Simulation summary

DFT-r2SCAN predicts that MnFeCo₂ [P4/mmm] has a bulk modulus of 205 GPa.
DFT-r2SCAN gives Zr₄V₅Mo₃ [P6̄m2] a bulk modulus of 131 GPa.
r2SCAN+U predicts that InV5O12 [C2/c] has a bulk modulus of 96 GPa.
r2SCAN+rVV10 gives anti-Ruddlesden–Popper Ba₄As₂O [I4/mmm] a bulk modulus of 44 GPa.
DFT-r2SCAN predicts that tetragonal BaCu₂S₂ has a bulk modulus of 73 GPa.
DFT-r2SCAN gives Co2MnAl [Fm-3m] a bulk modulus of 198 GPa.
DFT-r2SCAN gives Co₂Pd₂GaAs [Amm2] a bulk modulus of 150 GPa.
DFT-r2SCAN predicts that ZnZrN2 [Pna21] has a bulk modulus of 143 GPa.
DFT-r2SCAN predicts that BaMn₃FeF₁₁ [P6₃] has a bulk modulus of 65 GPa.
DFT-r2SCAN gives MgNb₃Mn₃Be₅ [P3m1] a bulk modulus of 112 GPa.
DFT-r2SCAN gives Cu₃PSe₂S₂ [Pmn2₁] a bulk modulus of 79 GPa.
DFT-r2SCAN gives FeRhAl₂ [P4/mmm] a bulk modulus of 156 GPa.
r2SCAN+U predicts that CrTc₂O₂F₇ [C2/c] has a bulk modulus of 37 GPa.
DFT-r2SCAN gives Ni₃Fe₃O₈ [R3̄m] a bulk modulus of 201 GPa.
DFT-r2SCAN gives MnSiN2 [I-42d] a bulk modulus of 195 GPa.
DFT-PBEsol predicts that Lu₂VMnC₃ [Cm] has a bulk modulus of 169 GPa.